Computed values

When the recoil ejection of SH from the surface of H-modified monolayer MoS2 (1.4 H/nm²) (entire SH fragment knocked perpendicularly away from the surface, initially held by 3 S–Mo bonds with its S atom 1.06 Å lower than the highest atom, lateral cell area 1.40 nm², 0 K) is calculated with r²SCAN molecular dynamics (remark: not checked against measurements), the estimated outward kinetic energy of the ejected SH after a recoil of 3.371 eV is 0.01 eV and the estimated outward kinetic energy of the ejected SH after a recoil of 4.52 eV is 1.35 eV.